Calculated properties

At the DFT (PBEsol) level, Sc4AlGa3 intermetallic (space group Cm, no. 8) (at 10 GPa) shows an atomic volume of 17.3 Å³/atom.

According to hybrid DFT (HSE06), RbNa2H2F (space group I4/mmm, no. 139) has a theoretical smallest valence-to-conduction band gap at the same k-point of 5.085 eV and a direction-averaged hole mass mh (harmonic mean) of 1.634 m_e.

According to DFT (r2SCAN), Sr2CuSn3 (space group Cm) has an average DOS within approximately ±0.2 eV of the Fermi level of 0.426 states/eV per atom, an unscreened plasma energy averaged over polarisation directions of 2.808 eV and an orientationally averaged ρλ figure of merit of 28.94 10⁻¹⁶ Ω m².

According to PET-OMat-S (machine-learned potential), InGa3AlAs5 (space group Imm2) has an elastic Debye temperature θD of 299.4 K.